Formula, System, Method, Remark, Decadic logarithm of the rate coefficient in s⁻¹ for reaction out of the adsorbed state at 250 °C
amorphous Si3N4 with 4.3 NH2 and 4.3 NH per nm², "reaction [C5HF6O2]* + HfCl4 → Cl* + [C5HF6O2]HfCl3 at a full inhibitor layer of hexafluoroacetylacetone (enol) (bound by Hhfac + NH2* → C5HO2F6* + NH3; 1.7 per nm²), less one molecule per cell,, 1.16 nm² cell, gas at 10 Pa", transition-state theory on optB88-vdW//r2SCAN+rVV10, "not checked against measurements; from a constrained structure, not a true saddle; its edge-sharing tetrahedra may be unusually reactive; one patch of a glass that a learned potential made; other bonds change too; the slab has a lower form; with estimated vibrations", -7.7
amorphous SiO2 surface with an OH density of 4.1 nm⁻², "reaction [CHO2]* + HfCl4 → Cl* + [CHO2]HfCl3 at a full inhibitor layer of HCOOH (bound by HCOOH + OH* → CHO2* + H2O; 4.1 per nm²), less one molecule per cell,, supercell area 1.45 nm², p_gas = 10 Pa", transition-state theory on ωB97M-V//r2SCAN+rVV10, not checked against measurements; an unconfirmed saddle; one patch of a glass that a learned potential made; the slab has a lower form; with estimated vibrations, 5.3
bare W(110) slab, "reaction HfCp2Me2 → Hf(C5H5)2Me* + Me* (HfCp2Me2 = bis(cyclopentadienyl)dimethylhafnium) at a full inhibitor layer of pyridine (bound by pyridine → C5H4N* + ½ H2; 4.7 per nm²), less one molecule per cell,, supercell area 1.48 nm², p_gas = 10 Pa", transition-state theory on rev-vdW-DF2//r2SCAN+rVV10, not checked against measurements; an unconfirmed saddle; with estimated vibrations, -9.4
amorphous HfO2 surface with an OH density of 6.7 nm⁻², "reaction O-[C4H12NSi]* + HfCp(OMe)3 → O-Hf(C5H5)(OMe)2* + [C4H12NSi]OMe (HfCp(OMe)3 = (cyclopentadienyl)trimethoxohafnium) at a full inhibitor layer of bis(dimethylamino)dimethylsilane (bound by SiMe2(NMe2)2 + H* → SiC4H12N* + C2H7N; 1.7 per nm²), less one molecule per cell,, supercell area 1.19 nm², p_gas = 10 Pa", transition-state theory on ωB97M-V//r2SCAN+rVV10, not checked against measurements; one patch of a glass that a learned potential made; with estimated vibrations, -5.3
bare Mo(110) slab, "reaction Ru(EtCp)2 → Ru(EtCp)* + EtCp* (Ru(EtCp)2 = bis(ethylcyclopentadienyl)ruthenium) at a full inhibitor layer of butylphosphonic acid (bound by BuPO3H2 → PC4H10O3* + ½ H2; 5.9 per nm²), less one molecule per cell,, supercell area 1.54 nm², p_gas = 10 Pa", transition-state theory on rev-vdW-DF2//r2SCAN+rVV10, "not checked against measurements; a surface atom is drawn up, over an unknown barrier; from a constrained structure, not a true saddle; its electronic state is in doubt; the reference layer relaxed to a lower form; with estimated vibrations", -71.9
bare Ru(0001) slab, "reaction Si(nBu)(OH)3 → C4H11O3Si* + H* (by C-H scission; Si(nBu)(OH)3 = butyltrihydroxysilane), supercell area 1.01 nm², p_gas = 10 Pa", transition-state theory on rev-vdW-DF2//r2SCAN+rVV10, this method missed its lab check on sticking probabilities; crowded by its periodic images; with estimated vibrations, 8.8
amorphous Al2O3 with 7.2 OH per nm², "reaction O-[C4H12NSi]* + HfCl4 → O-HfCl3* + [C4H12NSi]Cl at a full inhibitor layer of bis(dimethylamino)dimethylsilane (bound by SiMe2(NMe2)2 + H* → SiC4H12N* + C2H7N; 1.8 per nm²), 1.11 nm² cell, gas at 10 Pa", transition-state theory on optB88-vdW//r2SCAN+rVV10, not checked against measurements; an unconfirmed saddle; one patch of a glass that a learned potential made; the slab has a lower form; with estimated vibrations, -5.7
bare Cu(111) slab, "reaction Hf(NEtMe)4 → Hf(NEtMe)3* + NEtMe* (Hf(NEtMe)4 = tetrakis(ethylmethylamido)hafnium) at a full inhibitor layer of acetylacetone (enol) (bound by Hacac → C5H7O2* + ½ H2; 2.7 per nm²), less one molecule per cell,, supercell area 1.48 nm², p_gas = 10 Pa", transition-state theory on rev-vdW-DF2//r2SCAN+rVV10, "not checked against measurements; an unconfirmed saddle; the inhibitors move aside, over an unknown barrier; with estimated vibrations", -2.7
amorphous TiO2 with 4.1 OH per nm², "reaction butanal → C4H7O* + H* (as an enolate), 1.46 nm² cell, gas at 10 Pa", transition-state theory on ωB97M-V//r2SCAN+rVV10, r2SCAN+rVV10 missed its lab check on sticking probabilities; one patch of a glass that a learned potential made; with estimated vibrations, -0.7
TiN(100) (clean surface), "reaction Ru(dmbd)(CO)3 → Ru(dmbd)(CO)2* + CO* (Ru(dmbd)(CO)3 = tricarbonyl(2,3-dimethylbutadiene)ruthenium), supercell area 1.16 nm², p_gas = 10 Pa", transition-state theory on rev-vdW-DF2//r2SCAN+rVV10, this method missed its lab check on sticking probabilities; with estimated vibrations, 7.1